{"formula": "titanium tantalum oxide (Ti15TaO32)", "sg": "P-4m2", "xc": "r2SCAN+U", "electric field gradient V_zz at Ta [×10²¹ V/m²]": 5.26, "Ta quadrupolar asymmetry parameter η_Q": 0.00, "abs(C_Q) for Ta [MHz]": 403, "position of the highest-frequency peak in the tantalum NQR spectrum [MHz]": 86.4}
{"formula": "calcium nickel ruthenium phosphide (CaNiRuP2)", "sg": "I-4m2", "xc": "DFT (r2SCAN)", "nearest-neighbour bond length d(Ni–P) [Å]": 2.32, "nearest-neighbour bond length d(Ru–P) [Å]": 2.32, "nearest-neighbour bond length d(Ca–P) [Å]": 3.02}
{"formula": "Rb3Sr2NpS6", "sg": "C2/m", "xc": "r2SCAN+rVV10", "distance to the convex hull [meV atom⁻¹]": 12, "cohesion energy [eV/atom]": 4.35, "crystallographic density D_x [g/cm3]": 4.07, "formation energy per atom including spin-orbit coupling [eV/atom]": -1.876}
{"formula": "Ca2Ta2O6F", "sg": "Fd-3m", "xc": "DFT (r2SCAN)", "electric field gradient V_zz at Ca [×10²¹ V/m²]": -0.87, "Ca quadrupolar asymmetry parameter η_Q": 0.00, "abs(C_Q) for Ca [MHz]": 0.853, "position of the highest-frequency peak in the calcium NQR spectrum [MHz]": 0.183, "electric field gradient V_zz at Ta [×10²¹ V/m²]": 18.4, "Ta quadrupolar asymmetry parameter η_Q": 0.00}
{"formula": "intermetallic YMg2Ga", "sg": "P4/mmm", "xc": "DFT (r2SCAN)", "formation energy per atom [eV/atom]": -0.32}
{"formula": "AgGa2VO6", "sg": "C2/c", "xc": "DFT (r2SCAN)", "V/N [Å3/atom]": 13.6}
{"formula": "CsCl-type SnTe", "case": "119Sn Mössbauer spectrum", "xc": "r2SCAN+rVV10", "tin isomer shift referenced to SnO2 or CaSnO3 [mm/s]": 3.42, "Sn Mössbauer ΔE_Q [mm/s]": 0.00}
{"formula": "BaSbSe2F", "sg": "P-1", "xc": "r2SCAN+rVV10", "elastic stiffness constant C44 [GPa]": 12.2, "elastic stiffness constant C55 [GPa]": 14.1, "elastic stiffness constant C66 [GPa]": 15.2, "elastic stiffness constant C14 [GPa]": 1.4, "elastic stiffness constant C15 [GPa]": 2.8, "elastic stiffness constant C16 [GPa]": 0.1}
{"formula": "intermetallic La5Sn11", "sg": "Immm", "case": "119Sn Mössbauer spectrum", "xc": "DFT (r2SCAN)", "average Mössbauer isomer shift (IS) referenced to CaSnO3 or SnO2 [mm/s]": 2.27}
{"formula": "ScPdZnIn", "sg": "F-43m", "xc": "DFT (r2SCAN)", "C_abs/V of a small sphere in water (400–700 nm) [μm²/μm³]": 19, "C_abs/V of a small sphere in water (700–1350 nm) [μm²/μm³]": 4.1}
{"formula": "Ti4Ga5Sn", "sg": "P4/m", "xc": "DFT (r2SCAN)", "C_abs/V of a small sphere in water (400–700 nm) [μm²/μm³]": 13, "C_abs/V of a small sphere in water (700–1350 nm) [μm²/μm³]": 5.2}
{"formula": "intermetallic TiIrPtZn", "sg": "I-4m2", "xc": "DFT (r2SCAN)", "remark": "metallic, and in good metals electrons carry most of the heat", "electronic thermal conductivity LσT at room temperature (Wiedemann–Franz) [W m⁻¹ K⁻¹]": 73, "bulk modulus divided by modulus of rigidity": 2.40, "longitudinal wave speed c_L [km/s]": 4.98, "transverse wave speed c_T [km/s]": 2.58, "average elastic wave velocity v_m [km/s]": 2.88, "θ_D [K]": 353, "theoretical minimum κ_L [W m⁻¹ K⁻¹]": 0.95}